First-principles data

Within r2SCAN+rVV10, the reaction Ti(NMe2)4 → Ti(NMe2)3* + NMe2* (dissociative adsorption) on AlN(10-10) surface, no adsorbates or surface termination groups (periodic surface cell, 0.93 nm²) (remark: crowded by its periodic images) is found to have a Bader charge of the reacting Al atom at the transition state of 2.46 e and a Bader charge of the reacting Ti atom at the transition state of 2.08 e.

Within r2SCAN+rVV10, the reaction O-H* + AlH3(NEtMe2) → O-AlH2(NEtMe2)* + H2 (first ligand exchange) on α-cristobalite SiO2(101) with a single-silanol surface concentration of 4.9 × 10¹⁴ cm⁻² (slab area 1.63 nm² per cell) (remark: charges from the smooth valence density) is found to have a Bader charge on the reacting Al atom in the transition state of 2.26 e.

The ligand transfer F* + SiHCl(CH3)2 → H* + SiFCl(CH3)2, which hands H to a top Al atom (originally bonded to 2 O and 2 F) on fluorinated alpha-Al2O3(0001), 10.2 F/nm² (1.37 nm^2 surface supercell) was studied in r2SCAN+rVV10 (remark: the starting site has a lower form), where its Bader charge of the reacting Al atom at the transition state equals 2.57 e, its Bader charge of the reacting F atom at the transition state equals -0.90 e, its Bader charge of the reacting Si atom at the transition state equals 2.95 e and its Bader charge of the reacting H atom at the transition state equals -0.75 e.